Calculated properties

Task: estimate the r²SCAN+rVV10 result for Tl3TaSe2S2 in P-421m, No. 113.
Answer: CB to CB+1 separation ΔE at the CBM k-point 0.00 eV, closest approach in energy of the top valence band to the next lower band around the VBM 0.00 eV, effective hole mass mh* along the direction of smallest mass 1.09 m₀, mh* along the heaviest direction 1.54 m₀, energy separation between the VBM and the opposite-spin valence band edge 0.00 eV and vertical energy spacing from the valence band edge to the next band below 0.02 eV

Task: estimate the DFT (r2SCAN) result for La2NiGa in P21/m.
Answer: net spin moment 0.0 μB/atom

Task: estimate the the study of doping limits (r²SCAN, against HSE06's band edges) result for SrZnSnSe4 in Ama2, No. 40.
Answer: n-type doping limit below the CBM 0.67 eV, EF − EV at the p-type doping limit 0.71 eV and larger of the doping-limit offsets EC − E_lim(n) and E_lim(p) − EV 0.71 eV

Task: estimate the hybrid DFT (HSE06) result for BaSnO3 in R-3.
Answer: net spin moment 0.0 μB/atom

Task: estimate the derived from HSE06, and from the study of self-trapping (r²SCAN, with the carrier's self-interaction removed), with any spin-orbit correction result for Sr3SbBO3 in P63/mmc, No. 194.
Answer: computed band gap (including any spin-orbit correction) minus the self-trapped hole level depth 2.02 eV

Q: What does r²SCAN+U give for Li24Mn3SnCl32 in I4/mmm, No. 139?
A: The calculated density is 2.37 g cm⁻³ and the energy relative to the most stable decomposition products is 18 meV per atom.

Task: estimate the DFT (r2SCAN) result for a (101)-oriented surface of Y2Ir3Si5 in Ibam, No. 72.
Answer: work function 4.3 eV

Q: What does r²SCAN+rVV10 give for MgHgO2 in R-3m, No. 166?
A: The Debye-averaged speed of sound is 1.25 km s⁻¹, the maximum sound velocity over all directions is 7.42 km s⁻¹, the slowest speed of sound in any crystal direction is 0.37 km s⁻¹, the Zac (polycrystalline) is 34.7 MRayl and the Cahill minimum thermal conductivity κ_min at 300 K is 0.73 W/(m·K).

Task: estimate the DFT (r2SCAN) result for an interstitial O atom in CrB-type YSi in Cmcm, No. 63.
Answer: interstitial oxygen binding energy 4.41 eV, lattice volume expansion due to a single oxygen interstitial 6.7 Å³ and difference in total cell magnetic moment (with minus without one interstitial O atom) 0.00 μ_B

Q: What does DFT (r2SCAN) give for Ga3AlN4 in Pm, No. 6?
A: The formation energy from the elements is -0.9 eV atom⁻¹.

Task: estimate the r²SCAN+rVV10 result for Pd2SbTe in P-6m2, No. 187.
Answer: formation energy from the elements -0.4 eV atom⁻¹

Q: What does DFT (r2SCAN) give for ZrTi2Ge in Cmcm, No. 63?
A: The G is 73 GPa and the tensile modulus is 183 GPa.

Task: estimate the r²SCAN+rVV10 result for Li2MgSi in P-43m, No. 215.
Answer: V/N 16 Å³/atom

Task: estimate the DFT (r2SCAN) result for Li6Ca3Sn5 in Immm, No. 71.
Answer: formation energy from the elements -0.5 eV atom⁻¹

Q: What does DFT (r2SCAN) give for a (10-10)-oriented surface of hcp Ru?
A: The surface energy γ is 3.2 J/m^2.

Q: What does r²SCAN+rVV10 give for spinel CdIn2Se4 in Fd-3m?
A: The G is 19 GPa and the tensile modulus is 51 GPa.